Compound  Symmetry  System  Theory  Remark  Result
Co<sub>2</sub>Gd<sub>2</sub>BC<sub>3</sub>  P1, no. 1  -  PET-OMat-S (machine-learned potential)  -  polycrystalline transverse sound velocity 3.008 km s⁻¹; Debye characteristic temperature from elastic data 427.5 K
YIrSi3  I4mm  (100) surface, 4.2 Å film  MS-PBEl  doubtful: it includes the strain energy of another functional's geometry  surface energy γ 1.40 J/m2
Ga2AlB2P5  Cm  Ge substituting for Ga (site 2 of 2), 1 in 10  GGA-PBEsol  -  ΔE<sub>sub</sub> 1.35 eV
orthorhombic SiAs<sub>2</sub>  -  isolated sheet, 3 layers thick  HISS  -  computed minimum direct band gap 2.111 eV
SnHfS<sub>2</sub>Te<sub>2</sub>  P-3m1, no. 164  neutral sulfur-site vacancy (V<sub>S</sub>), 24-site supercell, all Δμ = 0 relative to the elemental phases  r²SCAN  doubtful: it includes the strain energy of another functional's geometry  energy of formation 1.82 eV
InAg<sub>3</sub>(100)  I4/mmm, no. 139  t<sub>film</sub> = 4.2 Å  GGA-PBEsol  -  work function Φ 4.31 eV
BaLaPd2Ga2  P-3m1  -  MACE-MPA-0 (machine-learned potential)  -  minimum optical phonon frequency ω<sub>min</sub> at the Γ point (imaginary modes negative) 61.59 cm-1
AlGaS<sub>2</sub>Se  Cm, no. 8  neutral sulfur-site vacancy (V<sub>S</sub>) (2-fold site), 30 atoms per supercell  HSE  -  computed max. energy gap near E<sub>F</sub> 2.743 eV; computed E<sub>LUMO</sub> − E<sub>HOMO</sub> 2.743 eV